Computed values

[r2SCAN] tungsten(VI) oxide (space group P2_1, No. 4), (100) surface plane: surface energy per unit area = 0.5 J/m2
[r2SCAN] Li2NiSi (space group P4_2/mmc, No. 131), (112) surface plane, NM calculation: surface energy per unit area = 0.9 J/m2
[r2SCAN] zirconium dodecaboride (space group Fm-3m, No. 225), (331) surface plane: surface energy per unit area = 2.9 J/m2
[r2SCAN] Ti2Ta2O9 (space group C2/m, No. 12), (11-2) surface plane: surface energy per unit area = 0.8 J/m2
[r2SCAN] Cu3In2GaSe6 (space group C2, No. 5), (100) surface plane: surface energy per unit area = 0.7 J/m2
[r²SCAN+rVV10] ThMg4As4 (space group R-3m), (10-17) surface: surface energy per unit area = 0.7 J/m2
[r2SCAN] ordered Mg0.8Hg0.2S (space group R3m, No. 160), (11-20) surface plane: surface energy per unit area = 0.6 J/m2
[r2SCAN] Sr3Mg6Si5 (space group P63/m), (11-20) surface: surface energy per unit area = 0.8 J/m2
[r²SCAN+rVV10] half-Heusler LiMgP, (110) surface plane: surface energy per unit area = 0.9 J/m2
[r2SCAN] BaWON2 (space group Pna2_1, No. 33), (001) surface plane (remark: may be polar): surface energy per unit area = 3.8 J/m2
[r2SCAN] V2S5 (space group Fdd2), (201) surface (remark: perhaps lowered by a distortion): surface energy per unit area = 0.1 J/m2
[r²SCAN+U] Cu3Ta7O19 (space group P-1, No. 2), (01-1) surface plane: surface energy per unit area = 1.1 J/m2
[r2SCAN] wurtzite manganese(II) selenide, (11-20) surface plane: surface energy per unit area = 0.5 J/m2
[r2SCAN] orthorhombic ruthenium ditelluride, (110) surface plane: surface energy per unit area = 1.1 J/m2
[r2SCAN] Sr6CaBi2F10 (space group Cmmm, No. 65), (911) surface plane: surface energy per unit area = 0.5 J/m2
[r2SCAN] NaY2RuIrH12 (space group R3m), (0001) surface (remark: may be polar): surface energy per unit area = 1.3 J/m2